Computed values

| Formula | Case | Theory | Remark | Quadrupole coupling C_Q of ¹⁷O [MHz] | Field-gradient asymmetry η |
|---|---|---|---|---|---|
| amorphous InGaZnO4 (cooled at 270 K/ps) | O atom (of a hydroxyl; neighbours Zn at 2.01 Å (which has 5 O), In at 2.14 Å (5 O); H at 0.979 Å; 0.98 Å from the defect) at an O vacancy holding two H (charge +2; as one H on metal and a hydroxyl; the missing O was bonded to 2 In and 1 Ga; nearest metals Ga at 1.8 Å, In at 2.4 Å, Zn at 2.9 Å, In at 3.0 Å and In at 3.7 Å) | r2SCAN meta-GGA | such values missed their lab check; a learned potential made the glass | -5.66 | 0.75 |